We ran r²SCAN+rVV10 on amorphous Hf50Y31Zr19 oxide (remark: a learned potential made the glass) and found that its density is 7.441 g/cm³, its Young's modulus is 142.600 GPa, its mean coordination of the cations is 6.457, its mean bond length is 2.175 Å and its formation energy is -3.780 eV/atom. We ran r²SCAN+rVV10 on amorphous Si75Al25 oxynitride with 51% N (remark: a learned potential made the glass; this method failed its lab check; its conductivities tend to be low) and found that its Allen-Feldman thermal conductivity (100 K) is 0.474 W/(m K), its Allen-Feldman thermal conductivity (150 K) is 0.747 W/(m K), its Allen-Feldman thermal conductivity (200 K) is 0.954 W/(m K), its Allen-Feldman thermal conductivity (250 K) is 1.11 W/(m K), its Allen-Feldman thermal conductivity (400 K) is 1.38 W/(m K) and its Allen-Feldman thermal conductivity (500 K) is 1.48 W/(m K). We ran DFT-r2SCAN on 59.3SnO<sub>2</sub>–23.5In<sub>2</sub>O<sub>3</sub>–17.3GeO<sub>2</sub> glass (mol%) (remark: a learned potential made the glass) and found that its static dielectric constant is 14.429. When Hf<sub>0.53</sub>Y<sub>0.47</sub>O<sub>1.513</sub>N<sub>0.168</sub> glass is calculated with r²SCAN+rVV10 (remark: a learned potential made the glass), the mean Born charge (Hf) is 4.78 e, the mean Born charge (N) is -3.07 e, the mean Born charge (O) is -2.52 e and the mean Born charge (Y) is 3.83 e.